Calculated properties

| Formula | Symmetry | Method | Result |
|---|---|---|---|
| K2SnTaO6 | Fm-3m | SCAN+rVV10 | energy of formation -2.30 eV/atom |
| Cd3SSeTe | No. 156 | mTASK | mean electron mass 0.17 m_e |